First-principles data

r2SCAN predicts that the (10-10) surface of Cs2InBiI6 (R-3) (5.1 Å film) has a surface energy of 0.14 J/m2.